MgHg4Te5 [I-4] by the study of doping limits (r2SCAN+rVV10, against HSE06's band edges) -> p-type Fermi level limit above Ev -0.10 eV, n-type doping limit below the conduction band minimum -0.28 eV
Sr2LaGaO5 [Pna21] by the study of doping limits (r2SCAN, against HSE06's band edges) -> p-type Fermi level limit above Ev 1.44 eV, n-type doping limit below the conduction band minimum 2.11 eV
CdBe4Te5 [I-4] by the study of doping limits (r2SCAN, against HSE06's band edges) -> p-type Fermi level limit above Ev -0.67 eV, n-type doping limit below the conduction band minimum 0.93 eV
AlSe [R3m] by the study of doping limits (r2SCAN+rVV10, against HSE06's band edges) -> p-type Fermi level limit above Ev -0.30 eV